Computed values

Task: estimate the HSE06 result for O vacancy with added N near the amorphous SiO2/amorphous InGaZnO4 interface (6.4 Å into the a-InGaZnO4 from interface 1) (remark: one site in one model; this method missed its lab check).
Answer: A_iso(14N) of the atom with the highest spin population, q = +2 35.9 MHz